## reaction Ni(tmeda)Cl* → Ni(tmeda)* + Cl* on Al-terminated NiAl(100), tmeda: tetramethylethylenediamine
r2SCAN+rVV10//rev-vdW-DF2 results
remark: this method puts whole depositions too far uphill
ΔE of reaction with adsorbates at infinite separation: -0.02 eV

## SiH3SiH* dissociation to SiH3* and SiH* on the Si termination of ZrSi2(021) (c < a < b setting)
optB88-vdW//rev-vdW-DF2 results
remark: not checked against measurements; a bond is so stretched that an adsorbate may be little more than its pieces
ΔE of reaction with adsorbates at infinite separation: -0.69 eV

## reaction Rh(EtCp)* → Rh(cyclo[C(CHCH3)CHCHCHCH])* + H* on Rh(100)
optB88-vdW//rev-vdW-DF2 results
remark: this method puts whole depositions too far uphill; an adsorbate's ring lies on the surface, and has nearly left its metal
ΔE of reaction with adsorbates at infinite separation: -0.47 eV

## reaction Si3H8* → SiH3SiH2* + SiH3* on Ni-terminated δ-Ni2Si(100) (axes b < a < c) precovered with 13.4 Si per nm², 1.05 nm² surface supercell
optB88-vdW//rev-vdW-DF2 results
remark: not checked against measurements; the surface itself rearranges
ΔE of reaction with adsorbates at infinite separation: -1.38 eV

## bare wurtzite ZnO(10-10), reaction Sn(NMe2)4 → Sn(NMe2)3* + NMe2* (dissociative adsorption), 1.34 nm² cell
rev-vdW-DF2//r2SCAN+rVV10 results
remark: not checked against measurements; charge probably enters the slab's conduction band, so it's sensitive to the k-mesh and method
overall reaction energy, from the separated reactants to the product: -2.59 eV

## W(110) with 3.5 F per nm² on its terrace, etch step *WF5 + *F → WF6(g) (the W is an adatom, and takes F from the terrace), 1.13 nm² cell
r2SCAN+rVV10 results
remark: not checked against measurements
ΔE_rxn including desorption of the products: 3.90 eV
ΔEr to the lowest-energy adsorbed product found: 1.58 eV
desorption energy of the gas-phase product from its most stable adsorbed configuration found: 2.32 eV

## Ta(110) with a terrace Cl coverage of 4.9 nm⁻², etch step *TaOCl2 + *Cl → TaOCl3(g) (the Ta is an adatom, and takes Cl from the terrace), surface unit cell of 1.23 nm²
rev-vdW-DF2//r2SCAN+rVV10 results
remark: not checked against measurements
ΔE_rxn including desorption of the products: 3.94 eV
surface reaction energy before product desorption: 0.31 eV
product desorption energy: 3.63 eV

## clean SrO-terminated (001) surface of tetragonal SrTiO3, etch step ClF3(g) → ClF2 (on 3 Sr) + F (on 2 Sr) (ClF3 breaking its Cl-F bond), surface unit cell of 1.21 nm²
HSE06-D3(BJ)//r2SCAN+rVV10 results
remark: not checked against measurements
reaction energy ΔEr from the isolated reactants to the product: -3.74 eV